Calculated properties

Formula & System & Method & Remark & Lower bound on log₁₀(r_Mo,ox/r_SiO2) for oxidized Mo at 150 °C & Lower bound on log₁₀(r_Mo,ox/r_SiO2) for oxidized Mo at 250 °C & Upper bound of the log10 uptake-rate ratio of oxidised Mo to SiO2 at 150 °C & Upper bound of the log10 uptake-rate ratio of oxidised Mo to SiO2 at 250 °C \\
\hline
OH-terminated amorphous MoO3 (4.1 groups/nm², a model for natively oxidized Mo) relative to OH-terminated amorphous SiO2 (4.1 groups/nm²) & initial uptake of trichloro(cyclopentadienyl)hafnium with no inhibitor, precursor at 10 Pa & transition-state theory on r2SCAN+rVV10 (no better than guessing on published processes) & this method missed its lab check on sticking probabilities; first steps on ideal surfaces, not a film's selectivity; one patch of a glass that a learned potential made; the limits are for a further step that takes 1 s or no time; the slab has a lower form; this approach missed its lab check on selectivity; uptake on SiO2 may be too low & -1.2 & -0.3 & 0.9 & 0.9 \\